When In2GeSiO7 (Cm) (+1% biaxial strain in the (010) plane) is calculated with HSE06@PBE, the calculated band gap is 4.18 eV.
We ran PBE on Ge₂SiC (P3m1, trigonal) (+1.5% (0001) biaxial strain) and found that its strain normal to the (0001) plane is -0.466 %.